| Compound | System | Theory | Remark | Result |
|---|---|---|---|---|
| bare TiN(100) | reaction [CH3O]* + Hf(NMe2)4 → NMe2* + [CH3O]Hf(NMe2)3 (Hf(NMe2)4 = tetrakis(dimethylamido)hafnium) at a full inhibitor layer of trimethoxy(propyl)silane (bound by Si(nPr)(OMe)3 → SiC5H13O2* + CH3O*; 1.7 per nm²), 1.78 nm² cell, gas at 10 Pa | transition-state theory on optB88-vdW//r2SCAN+rVV10 | not checked against measurements; an unconfirmed saddle; its electronic state is in doubt; with estimated vibrations | Arrhenius activation energy of the reaction from the adsorbed state (250 °C) 1.03 eV; log10 of the rate constant of the reaction from the adsorbed state in s⁻¹ (250 °C) -2.1 |
| a-HfO2 (6.7 OH/nm²) | reaction O-H* + HfCp(NMe2)3 → O-Hf(C5H5)(NMe2)2* + HNMe2 (HfCp(NMe2)3 = (cyclopentadienyl)tris(dimethylamido)hafnium) at a full inhibitor layer of aniline (bound by aniline + OH* → C6H6N* + H2O; 4.2 per nm²), less one molecule per cell,, at a gas pressure of 10 Pa, in a 1.19 nm² simulation cell | transition-state theory on r2SCAN+rVV10 | not checked against measurements; a surface atom is drawn up, over an unknown barrier; an unconfirmed saddle; one patch of a glass that a learned potential made; with estimated vibrations | Arrhenius activation energy of the reaction from the adsorbed state (250 °C) 1.61 eV; log10 of the prefactor of the reaction from the adsorbed state in s⁻¹ (250 °C) 10.3; log10 of the rate constant of the reaction from the adsorbed state in s⁻¹ (250 °C) -5.3; log10 of the reverse rate constant in s⁻¹ (250 °C) 11.3; log10 of the reaction probability per collision (250 °C) -17.6 |
| clean molybdenum (110) surface | reaction MoO2Cl2 → MoO2Cl* + Cl* at a full inhibitor layer of 1,3-dimethylimidazol-2-ylidene (bound by IMe → C5H7N2* + ½ H2; 2.6 per nm²), at a gas pressure of 10 Pa, in a 1.54 nm² simulation cell | transition-state theory on r2SCAN+rVV10 | not checked against measurements; an unconfirmed saddle; the inhibitors move aside, over an unknown barrier; with estimated vibrations | Arrhenius activation energy of the reaction from the adsorbed state (400 °C) 0.22 eV; log10 of the prefactor of the reaction from the adsorbed state in s⁻¹ (400 °C) 13.2; log10 of the rate constant of the reaction from the adsorbed state in s⁻¹ (400 °C) 11.6; log10 of the reverse rate constant in s⁻¹ (400 °C) -1.5; log10 of the reaction probability per collision (400 °C) 0.0 |
| a-SiO2 (4.1 OH/nm²) | reaction [C5H8O2]H* + RuO4 → [C5H8O2]ORuO2(OH)* at a full inhibitor layer of pivalic acid (bound by tBuCOOH + OH* → C5H9O2* + H2O; 2.8 per nm²), at a gas pressure of 10 Pa, in a 1.45 nm² simulation cell | transition-state theory on optB88-vdW//r2SCAN+rVV10 | not checked against measurements; one patch of a glass that a learned potential made; the slab has a lower form; with estimated vibrations | Arrhenius activation energy of the reaction from the adsorbed state (250 °C) 1.42 eV; log10 of the rate constant of the reaction from the adsorbed state in s⁻¹ (250 °C) -1.5; log10 of the reverse rate constant in s⁻¹ (250 °C) -4.0; log10 of the reaction probability per collision (250 °C) -11.4 |